First-principles data

Calculations on ScPtGa (P-62m) with HSE06 yield an elastic stiffness c33 of 149.5 GPa, an elastic stiffness c44 of 58.25 GPa and a polycrystalline Poisson's ratio ν (Hill average) of 0.327.
Calculations on cubic K2TaNbO6 (Fm-3m) with SevenNet-l3i5 (machine-learned potential) yield a volume per atom of 13 Å³ per atom.
Calculations on tetragonal AgAl3 (110) (P4/nmm) (10.2 Å film) with HSE06 yield a workfunction of 4.4 eV.
With r2SCAN, we obtain for hexagonal Ti3Ir2NiGa3 (10-10) (P-62m) (12.3 Å film) a workfunction of 4.3 eV.
Calculations on a Sn-for-Al substitution (Sn_{Al}) (site 1 of 2) in tetragonal GaAl3As4 (I-42m) (1 in 15) with BLYP (remark: doubtful: it includes the strain energy of another functional's geometry) yield a substitution energy of 2.5 eV.
Calculations on orthorhombic Mn5Ge (100) (Cmmm) (5.6 Å film) with r2SCAN yield a DOS within ~0.2 eV of EF of 0.756 states/eV per atom, a spin polarization near EF of -20.45 % and a highest spin moment of any atom of 3.648 Bohr magnetons.
Calculations on a Si-for-As substitution (Si_{As}) (site 2 of 2) in orthorhombic Cs2As3 (Fmmm) (1 in 18) with r2SCAN+rVV10 (remark: doubtful: it includes the strain energy of another functional's geometry) yield a substitution energy of 1.0 eV.
Calculations on the (100) surface of Nb8In (I4/mmm) (14.7 Å film) with r2SCAN yield a mean nearest-neighbour distance of 2.792 Å, a film thickness measured between the outermost atomic centers of 13.21 Å and a minimum nearest-neighbour distance of 2.634 Å.
Calculations on tetragonal Y3RuAu2 (101) (P4/mmm) (9.9 Å film) with r2SCAN yield a workfunction of 3.2 eV.
With PBEsol, we obtain for a Si-for-Al substitution (Si_{Al}) (next to 6 Al and 8 Cu) in tetragonal CoCu3Al4 (P4/mmm) (1 in 16) a DOS within ~0.4 eV of EF of 0.318 states/eV per atom, a spin polarization near EF of -5.92 %, a total magnetization of the cell of 1.239 Bohr magnetons and a highest spin moment of any atom of 0.361 Bohr magnetons.
With SCAN+rVV10, we obtain for a Pb-for-In substitution (Pb_{In}) (site 2 of 2) in monoclinic In2Ga4BP7 (Cm) (1 in 4) a calculated maximum bandgap in the neighbourhood of the Fermi energy of 0.591 eV and a calculated gap between the highest occupied and lowest unoccupied levels of 0.000 eV.
Calculations on tetragonal BaCrS2 (100) (P4/nmm) (11.4 Å film) with HSE06 (remark: doubtful) yield a conduction band minimum below the vacuum level of 2.9 eV.